First-principles data

formula	space group	case	theory	result
PdPtSi4V6	Pm, #6	-3% uniaxial strain along [010], other dimensions held	HSE12s	DOS within ~0.4 eV of E_F 0.428 states/eV per atom
CuFe3PtNi	Pm	-	BLYP	DOS within ~0.2 eV of E_F 0.855 states/eV per atom; spin polarization around the Fermi energy -57.36 %; largest local magnetic moment (spin contribution) 2.638 Bohr magnetons